First-principles data

Crystal, Symmetry, System, Functional, Remark, net magnetic moment μ [μB per atom]
Ta5Nb2Co6, R-3m, "(10-11) surface, 4.2 Å film", DFT-r2SCAN, -, 0.47
fergusonite dysprosium orthoniobate, -, -, DFT (LDA), -, 0.83
Mo3MnAl2C2, P3m1, -, DFT-HSE06, -, 0.30
IrCo, I41/amd, -, DFT-HSE06, -, 0.94
Fe2Pd7, Fmmm, -, DFT-HSE06, -, 1.04
UPAs, P4/nmm, -, PBEsol+SOC, -, 0.31
V4MnAl, P4/mmm, "(110) face, film 6.3 angstroms in thickness", DFT-PBEsol, doubtful, 0.26
RbAmO2F2, R-3m, "(11-20) face, film 8.5 angstroms in thickness", LDA+U, -, 0.67
UPt2Sn, P63/mmc, -, r2SCAN+SOC, -, 0.40
CeRuAsO, P4/nmm, -, MS-B86bl, -, 0.18
KRbMnF5, Pmmm, -, B3PW91, -, 0.50
Ni5Cu4, I4/mmm, "(001) surface, 7.0 Å film", DFT-r2SCAN, doubtful, 0.34
Mn4AuC2As, P-6m2, "(11-20) face, film 5.9 angstroms in thickness", DFT-r2SCAN, -, 1.54
IrNi5, Cm, "(010) surface, 5.1 Å film", DFT-HSE06, -, 0.93
ZrFeNiSi2, I-4m2, "(100) face, film 5.6 angstroms in thickness", DFT-r2SCAN, -, 0.49
NpS2, P4/nmm, "(001) face, film 22.4 angstroms in thickness", PBEsol+SOC, -, 1.04
Mn3Fe3Ni4, P4/mmm, "(110) face, film 3.5 angstroms in thickness", DFT-HSE06, -, 2.60
Co5Si, P4/mmm, -, rVV10, -, 1.02
KCoCl3, -, "(10-10) film, ~12 Å thick, indexed on the ordered crystal's axes, outermost K replaced by Rb", DFT-r2SCAN, -, 0.60
KV2Br3Cl3, Cm, -, DFT-HSE06, -, 0.56
FeIr3Ga2, P4/mmm, -, optB88-vdW, -, 0.67
RbCrI3, C2/m, "(100) face, film 6.8 angstroms in thickness", HSE12, -, 0.80
Y2NiF8, C2/m, "(110) face, film 16.5 angstroms in thickness", SOGGA, -, 0.18
NiAgCu2, R3m, "(11-20) face, film 5.2 angstroms in thickness", DFT-PBEsol, -, 0.09